Computed values

We ran transition-state theory on HSE06-D3(BJ)//r2SCAN+rVV10 on the reaction SiHCl3(g) → SiCl3* + H* (dissociative adsorption) at the two atoms of one dimer (bare Si and bare Si) on Si(001)-(2×1):H surface, apart from the reacting sites (lateral cell area of 2.36 nm²) (remark: r2SCAN+rVV10 missed its lab check on barriers) and found that its log10 of the rate of crossing the barrier in s⁻¹ (from the gas at 1 Torr, per free site, 400 °C) is 2.5, its log10 of the rate of crossing the barrier in s⁻¹ (from the gas at 1 Torr, per free site, 600 °C) is 2.2, its log10 of the rate of crossing the barrier in s⁻¹ (from the gas at 1 Torr, per free site, 800 °C) is 2.1, its log10 of the rate of crossing the barrier in s⁻¹ (from the gas at 1 Torr, per free site, 1000 °C) is 2.1, its log10 of the rate constant of crossing the barrier in s⁻¹ (from the adsorbed state, 400 °C) is 9.9 and its log10 of the rate constant of crossing the barrier in s⁻¹ (from the adsorbed state, 600 °C) is 10.3.